Simulation summary

At the LDA+SOC level, In2AlP2As (P3m1) shows an effective mass of electrons of 0.06 m₀. According to MGGAC, Ca2CuO2Cl (R-3m) has an effective mass of electrons of 1.11 m₀. At the r2SCAN+D3(BJ)-ATM level, Mg2CdZnTe4 (P-42m) shows an effective mass of electrons of 0.16 m₀. According to r2SCAN+rVV10, CaSiSeO6 (P312) has an effective mass of electrons of 0.66 m₀. According to vdW-DF3-opt1, BaGa2Se2Te2 (Cccm) has an effective mass of electrons of 0.31 m₀. At the hybrid DFT (HSE06) level, Hf3ZrIr4As4 (P-43m) shows an effective mass of electrons of 0.08 m₀. According to MGGAC, Cs2SnH6 (Fm-3m) has an effective mass of electrons of 0.44 m₀. According to DFT (r2SCAN), KMg4Sb3 (P4/mmm) has an effective mass of electrons of 0.39 m₀.